Computed values

With HSE03, we obtain for the Al₃GaInP₅ (112̄0) surface in R3m (d_slab = 7.8 Å) an ionization potential of 5.90 eV.
Calculations on the (110) surface of Sr2MgBi2 in Cmc21 (14.1 Å film) with optPBE-vdW yield an ionization potential of 3.29 eV.